{"compound": "Ca2ZrSnN4", "space_group": "P2/m", "method": "HSE12s", "calculated smallest direct gap [eV]": 2.401, "hole mass (harmonic mean over directions) [m_e]": 0.461, "shear modulus (Hill average) [GPa]": 118.8, "Young's modulus (Hill average) [GPa]": 290.1, "Poisson's ratio (Hill average)": 0.221, "longitudinal speed of sound in a polycrystal [km/s]": 7.749}